{"compound": "Ti(N(CH3)2)3(NH3)Cp adsorbed on N/Ti-terminated TiN(100)", "method": "rev-vdW-DF2", "shortest adsorbate-to-substrate Ti–N bond distance [angstrom]": 2.07, "shortest adsorbate-surface Ti-Ti bond length [angstrom]": 2.93, "shortest adsorbate-to-substrate N–Ti bond distance [angstrom]": 2.14, "longest intra-adsorbate Ti-N bond length [angstrom]": 2.54, "longest intra-adsorbate C-N bond length [angstrom]": 1.47, "longest intra-adsorbate C-C bond length [angstrom]": 1.43}
{"compound": "Ti(OiPr)4 adsorbed on bare cubic TaN(100), distorted", "system": "coverage 0.65 per nm², intact", "method": "vdW-DF2", "remark": "the thin slab distorts; the surface is metastable, as it has a lower form", "shortest Ti(adsorbate)-N(surface) bond length [angstrom]": 2.04}